With PBEsol, we obtain for CdHg2Zn3Se6 (Pmm2) a formation energy of -0.5 eV/atom.
With r2SCAN+rVV10, we obtain for Ni5GeSi (P4/mmm) a computed band gap of 0.0 eV.
Calculations on CrB4 (Immm) (-0.8% biaxial strain in the (001) plane) with r2SCAN yield a longest distance from B to its first shell of neighbours of 1.838 Å and a strain normal to the (001) plane of 0.127 %.
Calculations on Zr6ScGa2N3 (C2/m) with MACE-MPA-0 (machine-learned potential) yield a volume of 17 Å³/atom.